Calculated properties

We ran r2SCAN+rVV10 on RP Sr₃Hf₂O₇ ((001) film at 0% biaxial strain, space group Cmc21) (remark: not checked against measurements) and found that its fractional contribution of oxygen to the valence band edge is 0.95, its proportion of the conduction band edge derived from hafnium states is 0.82, its proportion of the conduction band edge derived from strontium states is 0.13 and its proportion of the conduction band edge derived from oxygen states is 0.05.

When RP Ba₃Zr₂O₇ ((001) film at -2% biaxial strain, space group Ccce, the ideal Ruddlesden-Popper cell's axes a ≤ b, single domain at 0 K and fixed strain) is calculated with DFT-PBEsol (remark: not checked against measurements), the through-thickness large-signal dielectric constant κ for a ±1 MV/cm field swing is 27.4, the out-of-plane polarization change ΔP_⊥ under an applied field of 1 MV/cm is 2.34 μC/cm2 and the energy density ∫E dP on charging to 1 MV/cm along the surface normal is 1.16 J/cm³.

We ran RPBE-D3//r2SCAN+rVV10 on atomic F adsorbed on hydroxylated monoclinic ZrO₂(1̄11), with 4.5 bridging OH per nm² (adsorbate loading of 0.75 per nm²) (remark: not checked against measurements; a bond of the surface opens) and found that its E_ads (negative for stable adsorption) is -2.78 eV and its binding energy relative to ½ F₂ (negative = more stable than ½ F₂) is -1.80 eV.

When P at the fcc Rh Σ9 (114)[11̄0] symmetric tilt GB (solute coverage of one atom per 1.23 nm²) is calculated with DFT-PBEsol (remark: only its sign in r2SCAN was checked against measurements; the fracture surfaces are metastable), the Rice-Wang embrittlement energy per solute atom, signed negative for embrittlers and positive for cohesion enhancers, solute not redistributed after cleavage is -0.69 eV.

When an O atom (bonded to 1 In and 2 Ga at 1.85 to 2.14 Å) (the lower in coupling of 2 such) in amorphous multicomponent oxide with In, Ga and Zn cations in a mole ratio of 1:3:2 (melt-quench model no. 7, without defects) is calculated with r2SCAN with semicore states (remark: such values missed their lab check; a learned potential made the glass), the ¹⁷O quadrupole coupling constant (C_Q) is 3.57 MHz.

When MoO(C₆H₆)* dissociation to Mo(C₆H₆)* + O* on O/Mo(110) with an initial coverage of 10.7 O atoms/nm² (surface cell area 1.12 nm²) is calculated with rev-vdW-DF2 (remark: this method missed its lab check on clean surfaces' barriers; the layer has a lower arrangement that the search missed; the barrier may be far too high, as the path may not begin at the reactant's lowest pose; the layer rearranges into a higher form than its reference, and a lower one may exist; only an estimate, as no saddle converged; it binds differently on the clean surface), the transition-state destabilization relative to the clean surface, both energies referenced to the gas (positive = less stable) is 1.94 eV.

When monatomic S adsorbed on the (100) face of silicon (2×1 reconstruction, one OH and one H per surface dimer, every OH along the same edge of the dimer row) (adsorbate loading of 0.85 per nm²) is calculated with r2SCAN+rVV10 (remark: a bond of the surface opens), the E_def(surface) is 1.67 eV, the adsorbate-surface interaction energy E_int at the adsorbed geometry is -6.33 eV, the nonlocal dispersion contribution to the adsorption energy is -0.15 eV, the zero-point vibrational energy difference upon adsorption is 0.05 eV and the highest-frequency harmonic mode of the adsorbate is 503 cm⁻¹.

When Pca21-phase HfO₂ doped with 6.25% La and 6.25% Sc (cation-site basis) and containing 3.12% compensating O vacancies (O-site basis) (fully relaxed (zero stress), one Hf₂₈La₂Sc₂O₆₂ SQS realization, single ferroelectric domain, Voigt axes 1 ∥ long lattice vector and 3 ∥ P counted from fluorite) is calculated with r2SCAN+rVV10 (remark: not checked against measurements), the elastic tensor component C44 is 88 GPa, the elastic tensor component C55 is 79 GPa and the elastic tensor component C66 is 111 GPa.

We ran scalar-relativistic r2SCAN on an isolated Ru⁰–Ag⁰ atom pair (for the lowest state found, signed by the polarity of the silver end) and found that its dipole moment with the atoms 1.4 Å apart is -0.35 D, its dipole moment with the atoms 1.5 Å apart is -0.37 D, its dipole moment with the atoms 1.6 Å apart is -0.59 D, its dipole moment with the atoms 1.8 Å apart is -0.86 D, its dipole moment with the atoms 2 Å apart is -0.66 D and its dipole moment with the atoms 2.2 Å apart is -0.57 D.

When substitutional Br at the Co site 3.0 Å below the Co/Si-terminated CoSi(100) surface is calculated with BEEF-vdW on rescaled rev-vdW-DF2 geometries (remark: the same calculation in rev-vdW-DF2 missed its lab check on pure metals; the clean slab may be magnetic; metastable, as a structure with a displaced host atom lies over 1 eV lower), the energy to replace cobalt with bromine, using ferromagnetic solid cobalt and gas-phase HBr minus ½ H₂ as reservoirs is 6.40 eV.

When tantalum atoms randomly occupying silicon lattice sites in Ta₂Si [I4/mcm] (6.2 defects per 100 lattice sites, i.e. 19% of the Si sublattice) is calculated with DFT-PBEsol (remark: many defects may have changed form on relaxing), the closest Si···Si contact is 2.47 Å, the minimum Si–Ta nearest-neighbor distance is 2.50 Å and the closest Ta···Ta contact is 2.51 Å.

We ran DFT (r2SCAN) on the molecular O₂ interstitial defect in amorphous InGaO (In/Ga = 1/1) (charge state 0, S = 1 O₂ molecule, metal coordination number 0 for both O atoms) (remark: a learned potential made the glass) and found that its distance between the two bonded oxygen atoms is 1.211 Å, its highest harmonic LVM wavenumber of the defect in a rigid host is 1521 cm⁻¹ and its average Bader charge of those O atoms is -0.08 e.